First-principles data

MgO2 (space group Pa-3), neutral Mg monovacancy, in the magnesium-rich limit, using a cell of 24 atoms / MACE-MPA-0 (machine-learned potential) / E_form 6.98 eV
Ge3Se2SnTe2 (space group R3m), neutral Ge on the Te site (3-fold site), 32-atom cell, μ_i = μ_i(pure element) / LDA (remark: doubtful: it includes the strain energy of another functional's geometry) / E_form 1.63 eV